Calculated properties

hydroxylated (-111) surface of monoclinic HfO2 with 2.3 terminal and 2.3 bridging OH groups per nm², surface O atom (bonded to 2 Hf, and to Al of the adsorbate; 0.7 Å below the adsorbate-free surface's top heavy atom) beside the adsorbed product of the step O-H* + AlMe3 → O-AlMe2* + CH4, adsorption density 0.76 nm⁻²
functional: r2SCAN+rVV10
remark: the product may have lower forms
smallest bond length d(O–Hf): 2.04 angstrom
longest O–Hf bond length: 2.12 angstrom
O(surface)-Al(adsorbate) bond distance: 1.77 angstrom